Crystal & Space group & Case & Functional & Remark & Result \\
\hline
MgHgO2 & R-3m & N on O's site, in equilibrium with the phases into which the crystal would decompose & r²SCAN with HSE06 band edges & - & formation energy (charge +1, Fermi level at VBM) 3.75 eV; formation energy (charge 0, Fermi level at VBM) 4.88 eV; formation energy (charge -1, Fermi level at VBM) 7.28 eV \\
β-Si3N4 & P63/m & C on Si's site next to C on Si's site & r2SCAN meta-GGA & C_Si–C_Si(-4) may not be converged & transition level (-2/-4) above E$_v$ 3.81 eV \\